Within r2SCAN+U, Al<sub>2</sub>FeLi<sub>3</sub>O<sub>6</sub> [P4<sub>3</sub>2<sub>1</sub>2, tetragonal] is found to have a formation energy per atom of -2.6 eV atom⁻¹. the TaTi<sub>2</sub>B<sub>6</sub> (30-32) surface [P6/mmm, hexagonal] was studied in r²SCAN, where its E<sub>vac</sub> − E<sub>F</sub> equals 4.4 eV. the Pt<sub>2</sub>Ir<sub>3</sub>Nb<sub>3</sub> (001) surface [P4<sub>2</sub>/n, tetragonal] was studied in r²SCAN, where its surface energy σ equals 2.6 J m-2. Within r²SCAN, NiHfB<sub>2</sub>O<sub>6</sub> [R-3, rhombohedral] is found to have a formation energy per atom of -2.7 eV atom⁻¹. LiNbO3-type magnesium metastannate was studied in a fit to the RPA's screening (on r2SCAN's bands), where its range-separation parameter of the model dielectric function equals 1.43 Å⁻¹. Within a learned potential, on a structure that the potential relaxed and DFT didn't, NaGe<sub>2</sub> [P-3m1, trigonal] is found to have a V<sub>MLIP</sub> (MLIP-relaxed geometry, not DFT-relaxed) of 24.41 A^3/atom, a formation energy from a machine-learning potential on its own relaxed structure without DFT relaxation of -0.017 eV atom⁻¹ and an energy relative to competing phases from a machine-learning potential, on a geometry optimized with the potential but not with DFT of 89 meV per atom. PtNi<sub>3</sub>Mg<sub>2</sub> [P6<sub>3</sub>/mmc, hexagonal] was studied in r²SCAN, where its rigidity modulus equals 59 GPa and its modulus of elasticity in tension equals 155 GPa. Cs<sub>8</sub>N<sub>22</sub>O<sub>2</sub> [Pc, monoclinic] was studied in r²SCAN, where its volumetric mass density equals 3.37 g/cm³, its decomposition energy (negative if stable) equals 20 meV per atom and its E<sub>coh</sub> equals 3.93 eV atom⁻¹. Within r2SCAN+rVV10, the La<sub>2</sub>PbSe<sub>4</sub> (100) surface [I-42d, tetragonal] is found to have an ionization potential (IP) of 5.1 eV. IrGd<sub>4</sub>Te<sub>3</sub> [R-3m, rhombohedral] was studied in r2SCAN+rVV10, where its calculated electronic band gap equals 0.0 eV. Mg<sub>3</sub>Sc [I-43m, cubic] was studied in r²SCAN, where its net magnetization equals 0.0 μB/atom. Within r2SCAN+U, AlFeLi<sub>2</sub>O<sub>4</sub> [Pc, monoclinic] is found to have a largest site-resolved magnetic moment of 3.74 μB and a lowest energy among non-FM spin configurations, referenced to FM of -145 meV per magnetic atom. HfSrSiO<sub>5</sub> [C2/c, monoclinic] was studied in HSE, where its net magnetization equals 0.0 μB/atom. ScNbCN [R3m] was studied in r²SCAN, where its atomic volume equals 11 A^3/atom. Within r2SCAN+rVV10, ScTe (scandium monotelluride) [Fm-3m, cubic] is found to have a rigidity modulus of 34 GPa and a modulus of elasticity in tension of 87 GPa. Within r²SCAN, Ca7Mn16BeAs16 [Cm] is found to have an atomic volume of 21 A^3/atom. Al<sub>2</sub>InYO<sub>6</sub> [Pmn2<sub>1</sub>, orthorhombic] was studied in r²SCAN, where its net magnetization equals 0.0 μB/atom. Within r²SCAN, eta-carbide-type Ir<sub>2</sub>Ti<sub>4</sub>O (nonmagnetic calculation) is found to have an atomic volume of 14 A^3/atom. TcBaO<sub>3</sub> [P6<sub>3</sub>/mmc, hexagonal] (ion: Cu, by: interstitial, directions: 1) was studied in a search for hops corrected in HSE06 (with a learned potential, which alone relaxed some or all structures), where its HSE06 migration barrier of interstitial Cu along the lowest-energy path equals 2.79 eV. PtScP [P6<sub>3</sub>mc, hexagonal] was studied in r²SCAN, where its net magnetization equals 0.0 μB/atom. Within r²SCAN, Pd<sub>5</sub>Ge<sub>3</sub> [C2/c, monoclinic] is found to have a net magnetization of 0.0 μB/atom. Within r²SCAN, the (0001) surface plane of KBiO<sub>3</sub> (potassium bismuthate) [R-3, rhombohedral] is found to have an ionization potential (IP) of 4.7 eV. Within r²SCAN, the (031) surface of Co2NiSi6 [Immm] (no spin) is found to have an E<sub>vac</sub> − E<sub>F</sub> of 5.1 eV. Within r²SCAN, the (102) surface of MgCdZn2Te4 [I-42m] is found to have a surface energy σ of 0.3 J m-2.